Calculated properties

We ran r2SCAN+SOC on Ag<sub>3</sub>Zn<sub>5</sub> in Cmmm and found that its electronic density of states near the Fermi level (within about 0.2 eV) is 0.242 states/eV per atom. When BaIr<sub>2</sub>As<sub>2</sub> in I4/mmm is calculated with PET-MAD-S 1.6 (machine-learned potential) (remark: without LO-TO splitting), the maximum zone-center phonon frequency (no LO-TO splitting) is 258 cm^-1. When W<sub>4</sub>S<sub>3</sub>Se<sub>5</sub> in P3m1 (biaxially strained by +2.4% in the (0001) plane) is calculated with PET-OMAD-S+D3(BJ) (machine-learned potential), the minimum optical phonon frequency ω<sub>min</sub> at the Γ point (imaginary modes negative) is 20.50 cm^-1. We ran DFT-r2SCAN on Zn<sub>2</sub>Si<sub>2</sub>P<sub>3</sub>Sb in C2 and found that its minimum optical phonon frequency ω<sub>min</sub> at the Γ point (imaginary modes negative) is 91.00 cm^-1. We ran DFT-PBEsol on PdIn in Pm-3m (+0.8% uniaxial strain along [110]) and found that its volume is 17.1 Å3/atom. When NiGaO3 in P63/mmc (-1% biaxial strain in the (11-20) plane) is calculated with rev-vdW-DF2, the electronic density of states near the Fermi level (within about 0.2 eV) is 0.258 states/eV per atom, the spin polarisation near the Fermi level is 97.51 % and the largest atomic spin magnetic moment is 0.747 μB. When Ca<sub>4</sub>Mg<sub>2</sub>Sb<sub>3</sub>As in Cm (in the Sr<sub>4</sub>Mg<sub>2</sub>Sb<sub>3</sub>As lattice) is calculated with DFT-r2SCAN, the calculated smallest valence-to-conduction band gap at the same k-point is 1.489 eV. When HgAlSF in P3m1 is calculated with rVV10, the electron effective mass m* is 0.32 m_e. We ran optB88-vdW on Ti<sub>3</sub>Ag<sub>5</sub> in Amm2 and found that its volume is 17.3 Å3/atom. We ran DFT-PBEsol on PtPdAgIn in Pmmm and found that its ν<sub>H</sub> is 0.335, its polycrystalline P-wave velocity is 4.331 km s⁻¹, its speed of sound (shear waves, polycrystal) is 2.155 km s⁻¹ and its Debye temperature Θ<sub>D</sub> from the average sound velocity is 284.3 K. We ran DFT-r2SCAN on ZnPbBi<sub>2</sub> in I-42d (in the ZnSnBi<sub>2</sub> lattice) and found that its electronic density of states near the Fermi level (within about 0.2 eV) is 0.151 states/eV per atom. When AgCuMgSnTe4 in I-4 (-2% uniaxial strain along [001]) is calculated with GW (G₀W₀@HSE06), the calculated band gap is 0.87 eV. We ran r2SCAN+D3(BJ) on Zn<sub>2</sub>SnTe<sub>4</sub> in I-4 and found that its minimum optical phonon frequency ω<sub>min</sub> at the Γ point (imaginary modes negative) is 53.58 cm^-1. We ran DFT-PBEsol on Sc<sub>2</sub>CH<sub>2</sub> in P-3m1 and found that its electronic density of states near the Fermi level (within about 0.2 eV) is 0.145 states/eV per atom. We ran r2SCANh on AgZn<sub>2</sub>InO<sub>4</sub> in I-42m (-3% strain applied along the [110] axis) and found that its calculated band gap is 0.86 eV. When TiTa<sub>2</sub>CN<sub>2</sub> in P-3m1 is calculated with DFT-PBEsol, the ΔE<sub>f</sub> is -1.24 eV per atom.